{"formula": "Mg3CdO4", "sg": "Pmmm, no. 47", "xc": "r²SCAN", "density [g cm⁻³]": 4.98, "decomposition energy ΔEd (compound minus competing phases) [meV/atom]": 83, "cohesive energy [eV atom⁻¹]": 4.66}
{"formula": "GdIn6GaSe20", "sg": "P1, no. 1", "xc": "r2SCAN+rVV10", "G-modulus [GPa]": 9, "modulus of elasticity in tension [GPa]": 24}
{"formula": "BaCaU2Pt4", "sg": "P2/c", "xc": "r²SCAN", "density [g cm⁻³]": 12.07, "decomposition energy ΔEd (compound minus competing phases) [meV/atom]": 22, "cohesive energy [eV atom⁻¹]": 5.59, "DOS(EF) [per eV per atom]": 0.87}
{"formula": "CaNiBN", "sg": "P4/nmm, no. 129", "observed": "density = 4.309 g/cm³ (tetragonal, from X-ray cell)", "xc": "r²SCAN", "density [g cm⁻³]": 4.40, "decomposition energy ΔEd (compound minus competing phases) [meV/atom]": -59, "cohesive energy [eV atom⁻¹]": 5.41, "DOS(EF) [per eV per atom]": 0.12}
{"formula": "AgScZrTiTe6", "sg": "P312, no. 149", "xc": "r²SCAN", "density [g cm⁻³]": 6.02, "decomposition energy ΔEd (compound minus competing phases) [meV/atom]": 25, "cohesive energy [eV atom⁻¹]": 4.00, "DOS(EF) [per eV per atom]": 0.14}
{"formula": "scandium chromate", "sg": "P-1, no. 2", "xc": "r2SCAN+rVV10", "magnetic moment per atom [μB/atom]": 0.00}
{"formula": "InZr2CS2", "sg": "P-3m1, no. 164", "xc": "r²SCAN", "density [g cm⁻³]": 5.45, "decomposition energy ΔEd (compound minus competing phases) [meV/atom]": 77, "cohesive energy [eV atom⁻¹]": 5.76, "DOS(EF) [per eV per atom]": 0.27}
{"formula": "CaO", "sg": "P63/mmc", "case": "(10-10) surface", "observed": "CaO (Fm-3m): mean surface energy = 1.31 J/m² (296 K, total surface energy, heat of solution)", "xc": "r²SCAN", "surface energy γ [J/m^2]": 1.13}
{"formula": "copper(II) nitrate", "sg": "I41/a, no. 88", "xc": "r2SCAN+rVV10", "remark": "with most of the surface rearranged", "Wulff-averaged surface energy [J/m^2]": 0.13, "proportion of the equilibrium particle surface occupied by the dominant facet type [%]": 70, "ECS flatness": 1, "crystal elongation from the Wulff construction": 1.17, "sphericity (Wulff construction)": 0.80, "E_form (5 nm NP) [eV atom⁻¹]": -0.356}
{"formula": "Bi5Te4Se2Cl2", "sg": "R-3m", "xc": "r2SCAN+rVV10", "theoretical band gap Eg [eV]": 0.00}
{"formula": "MgCdS2", "sg": "I-42d, no. 122", "xc": "HSE06", "formation enthalpy [eV atom⁻¹]": -1.15}
{"formula": "In2AsO4I", "sg": "P-1, no. 2", "xc": "r2SCAN+rVV10", "atomic volume [Å3/atom]": 19.0}
{"formula": "Cr2TiO8", "sg": "P-3m1, no. 164", "xc": "r2SCAN+U+rVV10", "density [g cm⁻³]": 3.18, "decomposition energy ΔEd (compound minus competing phases) [meV/atom]": 55}
{"formula": "TlCa4Ti2Ta3O16", "sg": "P21/c, no. 14", "xc": "r²SCAN", "atomic volume [Å3/atom]": 12.9}
{"formula": "BaTm2O4", "sg": "P-6", "xc": "r²SCAN", "density [g cm⁻³]": 8.55, "decomposition energy ΔEd (compound minus competing phases) [meV/atom]": 48}
{"formula": "BaAl2ZrO6", "sg": "C2/c, no. 15", "xc": "r²SCAN", "formation enthalpy [eV atom⁻¹]": -3.42}
{"formula": "LiPdH", "sg": "P4/mmm", "xc": "r2SCAN+rVV10", "atomic volume [Å3/atom]": 10.0}
{"formula": "AlVO4", "sg": "Cmcm", "case": "(112) surface", "xc": "r2SCAN+rVV10", "surface energy γ [J/m^2]": 0.89}
{"formula": "YMnGe", "sg": "Pnma, no. 62", "xc": "r²SCAN", "bulk modulus B [GPa]": 82}
{"formula": "Cu2RhGeSe4", "sg": "I-42m", "xc": "HSE06", "formation enthalpy [eV atom⁻¹]": -0.28}
{"formula": "InZr2N2", "sg": "P4/nmm, no. 129", "xc": "r²SCAN", "atomic volume [Å3/atom]": 15.4}
{"formula": "CsBa31Ti7PN32", "sg": "P1", "xc": "r2SCANh", "theoretical band gap Eg [eV]": 1.88}
{"formula": "germanium selenide (1 1 0)", "sg": "Pnnm, no. 58", "xc": "r2SCAN+D4", "surface energy γ [J/m^2]": 0.26}
{"formula": "Ba2LaSF5", "sg": "P4/nmm", "xc": "r²SCAN", "G-modulus [GPa]": 31, "modulus of elasticity in tension [GPa]": 82}
{"formula": "Ti3Cu2Hg2Zn2", "sg": "I4/mmm", "xc": "r²SCAN", "atomic volume [Å3/atom]": 16.2}
{"formula": "Cd3(OH)2Br2Cl2", "sg": "R-3m", "xc": "HSE06+D3", "magnetic moment per atom [μB/atom]": 0.00}
{"formula": "NaLaSe2", "sg": "C2/m, no. 12", "xc": "r2SCAN+rVV10", "density [g cm⁻³]": 4.76, "decomposition energy ΔEd (compound minus competing phases) [meV/atom]": 38, "cohesive energy [eV atom⁻¹]": 4.67}
{"formula": "La3CuO6 (1 1 -1)", "sg": "P2/m, no. 10", "xc": "r2SCAN+U+rVV10", "remark": "may be polar", "surface energy γ [J/m^2]": 1.24}
{"formula": "ZrCoP", "sg": "P-62m", "xc": "r²SCAN", "atomic volume [Å3/atom]": 14.0}
{"formula": "Cd3Zn4Al4Se12", "sg": "P1", "xc": "r²SCAN", "formation enthalpy [eV atom⁻¹]": -0.86}
{"formula": "Tl2GeO3", "sg": "Cmce, no. 64", "xc": "r²SCAN", "magnetic moment per atom [μB/atom]": 0.00}
{"formula": "Y7Ir6", "sg": "I4/mmm", "xc": "r²SCAN", "formation enthalpy [eV atom⁻¹]": -0.82}